Task: estimate the ωB97X-D3(BJ) result for an intermediate of the gas-phase ligand exchange AlH(CH3)2 + Al(N(CH3)2)3 → Al(N(CH3)2)(CH3)2 + AlH(N(CH3)2)2 (singlet state, after bond formation but before bond cleavage).
Answer: distance between the Al and H atoms whose bond is broken in the reaction 1.76 Å, MBO of the Al–H bond that breaks in the reaction 0.45, distance between the Al and N atoms whose bond is broken in the reaction 1.96 Å, MBO of the Al–N bond that breaks in the reaction 0.65, separation of the aluminum and nitrogen atoms between which the reaction forms a bond 1.95 Å and Al–N Mayer BO (bond made in the reaction) 0.62